Calculated properties

V5Cs2O13 (space group I4mm, #107) was studied in DFT-LDA (remark: doubtful: the moment doesn't fit the electron count, so bands are partly filled on this k-mesh), where its largest atomic spin magnetic moment equals 0.718 Bohr magnetons.